[WC] α-TiO, (100) facet, 16.7 Å thick film: electron work function = 2.61 eV; vs lab value: TiO (phase not stated): work function 4.7 eV (photoemission spectroscopy)
[PBE+D3(BJ)] BiSbSeTe2 [R3m, no. 160], 2D form, layer count 3 (remark: doubtful): electron affinity = 4.45 eV
[PBE+D3(BJ)] InSbTe3 [R3m], sheet, 1 layer: calculated VBM–CBM gap = 0.29 eV
[PBE] molybdenum chromium silicide MoCr2Si6 [C222, no. 21], Ta-for-Mo substitution (Ta_Mo), substituted fraction x = 1/4 (remark: doubtful: the moment doesn't fit the electron count, so bands are partly filled on this k-mesh): total magnetization of the cell = 0.578 μB, maximum atom-resolved spin moment = 0.100 μB
[r2SCAN] Li3PS2Se2 [C2, no. 5], neutral vacancy on the Se sublattice (V_Se), 32-atom host supercell: calculated widest gap in the density of states around EF = 2.313 eV, calculated ε(lowest unoccupied) − ε(highest occupied) = 2.313 eV
[PBE+D4] chalcopyrite MgSiN2, neutral vacancy on the Si sublattice (V_Si), 32-atom host supercell: total magnetization of the cell = 4 μB, maximum atom-resolved spin moment = 0.862 μB
[PBE] aluminum indium oxide AlInO3 [P6_3/mmc, no. 194], (10-10) facet, 8.5 Å thick film (remark: doubtful: it includes the strain energy of another functional's geometry): surface formation energy = 0.85 J/m2
[r2SCAN] titanium niobium oxide TiNbO4 [I-4m2, no. 119], Hf-for-Ti substitution (Hf_Ti), substituted fraction x = 1/5: total magnetization of the cell = 3.336 μB, maximum atom-resolved spin moment = 0.486 μB
[PBE] PbSi2C3 [Imm2, no. 44], (100) facet, 6.5 Å thick film: ionization energy = 5.06 eV
[PBE] intermetallic IrGa3 [P4_2/mnm, no. 136]: calculated VBM–CBM gap = 0.00 eV
[optB88-vdW] WTaSe3Te [P3m1, no. 156], neutral vacancy on the Te sublattice (V_Te), 24-atom host supercell (remark: doubtful): N(E) within ~0.4 eV of EF = 0.477 states/eV per atom
[PBEsol] wolframite-type WMnO4, (001) facet, 5.0 Å thick film: surface formation energy = 0.86 J/m2
[AM05] MgSiO3 [R32, no. 155], neutral vacancy on the Mg sublattice (V_Mg), 40-atom host supercell: total magnetization of the cell = 2 μB, maximum atom-resolved spin moment = 0.362 μB
[MACE-MPA-0 (machine-learned potential)] AlGaO3 [R3c]: volume = 9.3 Å³ per atom
[PBEsol] intermetallic FePtNi2 [Pmmm, no. 47], (110) facet, 6.3 Å thick film: surface formation energy = 2.06 J/m2
[rev-vdW-DF2] Sn2SSe [P2_1/m, no. 11]: volume = 26.0 Å³ per atom